Simulation summary

With HSE06, we obtain for V_O–H complex near the a-HfO2/a-In2O3 interface (1.0 Å into the amorphous HfO2 from interface 1) (remark: one site in one model; shallow levels aren't counted; the passivant doesn't stay bonded at the defect; a nearby site is lower; a lower state of another sort isn't counted; its depth differs with its charge) a thermodynamically stable charge state for all Fermi levels in the gap of amorphous In2O3 of 3 e.